Computed values

We ran r²SCAN on the Ge 3d photoelectron line of MgIn2GeN4 [No. 121] (reference: germanium, in space group 227) and found that its binding energy from the valence band top is 28.47 eV, its binding energy shift is -0.89 eV, its initial state part of the shift is -1.45 eV and its screening part of the shift is 0.56 eV.